Computed values

According to DFT (PBEsol), the Ir-Cu-Al compound Ir3CuAl4 (#139) (I4/mmm order with 42% unlike pairs) has an E_f of -0.75 eV per atom.
According to rVV10, C4H10N2S4 (#14) (+1.5% shear strain between [010] and [001]) (remark: doubtful) has a mh* (harmonic average over directions) of 1.315 m_e.
According to G0W0+BSE, Al2O5Si (#58) has a R at 589 nm of 5.989 %, an optical constant n at 589 nm of 1.648, an optical constant n at 193 nm of 1.831 and an optical constant k at λ = 193 nm of 0.000. Experiment gives it a refractive index of 1.639 (andalusite, at 589 nm, mean over directions).
According to DFT (r2SCAN), the Sc-Pd-Al compound Sc3Pd2Al4 (#174) (on the lattice of Sc3Pd2In4) has an electronic density of states near the Fermi level (within about 0.2 eV) of 0.373 states/eV per atom, a modulus of rigidity (Hill average) of 42.35 GPa, a VRH Young's modulus of 100.6 GPa, an elastic modulus C11 of 104.7 GPa, an elastic modulus C12 of 20.79 GPa and an elastic modulus C13 of 37.93 GPa.
According to HSE06+D3, HfPt2S2Se4 (#156) (-1.6% biaxial strain in the (0001) plane) has a volume per atom of 21.7 A^3/atom.
At the DFT (PBEsol) level, the V-Ag-Cd compound VAgCd2 (#123) shows a R at 589 nm of 66.60 %, an optical constant n at 589 nm of 3.280, an optical constant k at λ = 589 nm of 4.579, an optical constant n at 193 nm of 0.677 and an optical constant k at λ = 193 nm of 1.862.
According to PBEsol+SOC, the U-Pb compound UPb (#141) has a net spin moment of 1.27 μ_B/atom.
At the r²SCAN+D3(BJ) level, BiP4Sb3Se4 (#1) (on the lattice of BiSb3P4S4) shows a calculated E_gap of 0.67 eV.
According to DFT (r2SCAN), the Sc-Au-Al compound Sc3Au2Al4 (#12) has a calculated E_gap of 0.00 eV.
According to DFT-LDA, In3B2SbAs4 (Imm2) has a calculated E_gap of 0.00 eV.
At the r²SCAN+SOC level, Cd2Pb3S3Se2 (#166) shows a volume per atom of 24.9 A^3/atom.
At the hybrid DFT (HSE06) level, the Ba-Zn-Sn compound Ba2ZnSn (#44) shows an E_f of -0.42 eV per atom.